- LaAlGe in P6₃/mmc, No. 194: r2SCAN ΔEf -0.77 eV per atom
- Cs2Hg2BiSb in Imm2: r²SCAN+rVV10 ΔEf -0.44 eV per atom
- Ca₃SnSe₄ in P4/mmm, No. 123: r²SCAN+rVV10 ΔEf -1.85 eV per atom
- Rb₂Al₂O(BO₃)₂ in P-31c, No. 163: r2SCAN ΔEf -2.80 eV per atom
- NaZnAs in Pnma, No. 62: HSE06+D3 ΔEf -0.54 eV per atom
- Nb₂W in I4/mmm, No. 139: PBEsol ΔEf -0.03 eV per atom
- V₂TcOs in Fm-3m, No. 225: r2SCAN ΔEf -0.42 eV per atom
- YbNiPF in P4/nmm, No. 129: r2SCAN ΔEf -2.16 eV per atom